Simulation summary

Within DFT-r2SCAN, B33 NiHf(010) surface (remark: on (010), N next to Hf, H to Hf and Ni) is found to have an activation barrier E_a for NH₃(ads) dissociation calculated with the r2SCAN functional of 0.68 eV, a r2SCAN dissociative adsorption energy of NH₃ (adjacent fragments) of -2.37 eV and an energy of the NH₃ dissociation transition state with the r2SCAN functional of -0.425 eV.
Pt₃Y₅ (C2/c) was studied in DFT-r2SCAN, where its net magnetic moment μ equals 0.0 μ_B/atom.
zinc orthosilicate-I was studied in DFT-r2SCAN, where its mass density equals 4.26 g/cm^3, its E_compound − E_competing phases equals -33 meV/atom and its E_coh per atom equals 4.97 eV atom⁻¹. In experiments on Zn2SiO4 (R-3), the density is 4 g/cm³ (willemite, specific gravity of mineral).
Within DFT-r2SCAN, the (130) surface of CaPtO3 (Cmcm) is found to have a surface energy γ of 1.4 J/m2.
A neutral O vacancy in Ba3LaO4 (C2/m) was studied in r2SCAN with the RPA's correction, where its RPA-corrected E_f(V_O) equals 6.73 eV.
A neutral Ba vacancy in Ba4MgAg3 (Pmm2) (Ba-rich) was studied in DFT-r2SCAN, where its defect formation enthalpy ΔH_f equals 0.8 eV.
Within DFT-r2SCAN, V₈ZnCa₇O₁₆(101̄) surface (C2/m) is found to have a surface energy γ of 1.6 J/m2.
The (311) surface of Ti2VO4 (Fdd2) was studied in r2SCAN+U, where its surface energy γ equals 1.4 J/m2.
Within DFT-r2SCAN, Hf₂Mg(001) surface (I4/mmm) is found to have an energy of hydrogen adsorption with the regularized-restored SCAN (r²SCAN) functional of -0.89 eV, an energy of nitrogen adsorption with the regularized-restored SCAN (r²SCAN) functional of -4.18 eV and a r2SCAN-calculated ΔΔE_ads(H − N) of 3.29 eV.
Within DFT-r2SCAN, CoFe₃(112) surface (P4/mmm) is found to have a surface energy γ of 2.8 J/m2.
Within DFT-r2SCAN, Pb₂Al₅Cu₅ (Cmmm) is found to have a shear modulus of 31 GPa and a Young's modulus of 83 GPa.
Within G0W0 from r2SCAN (with r2SCAN's spin-orbit coupling added), PbGeB₂O₆ (R3̄) is found to have a theoretical direct bandgap E_g,dir (G0W0 with SOC) of 6.48 eV and a theoretical difference between the direct and fundamental band gaps (G0W0+SOC) of 0.31 eV.
Within r2SCAN+U, Mo₇SnCr₈F₄₈ (R3̄) is found to have a bulk modulus B of 30 GPa.
OsIn3 (P42/mnm) was studied in DFT-HSE06, where its theoretical bandgap equals 0.8 eV.
Ta₄Ba₅O₁₅ (P3̄m1) was studied in HSE06 (on a learned potential's structures, which DFT didn't relax again where its forces were small, with any size correction from that potential's own relaxations, and in HSE06's lattice) (remark: here with no correction for the supercell's size), where its E_m(V_O) along the lowest-barrier path (HSE06) equals 1.39 eV.
Ga₄Pd₇Sm₃(112) surface (Immm) was studied in DFT-r2SCAN (remark: on (112), C next to Sm, H to Pd and Sm), where its r2SCAN activation energy for CH₄ dissociation from the gas phase equals 1.003 eV, its activation barrier E_a for CH₄(ads) dissociation calculated with the r2SCAN functional equals 1.28 eV, its energy of the CH₄ dissociation transition state with the r2SCAN functional equals 1.00 eV and its r2SCAN dissociative adsorption energy of CH₄ (adjacent fragments) equals 0.54 eV.